When an O vacancy with added H near the interface of amorphous HfO2 on amorphous SiO2 (2.0 Å into the amorphous HfO2 from interface 1) is calculated with HISS (remark: one site in one model; the glass itself may hold the carrier; includes a wider rearrangement of the stack; the same calculation in HSE06 missed its lab check), the transition level above valence band of amorphous HfO2 (+1/-1) is 5.42 eV and the transition level above valence band of amorphous HfO2 (-1/-3) is 5.68 eV.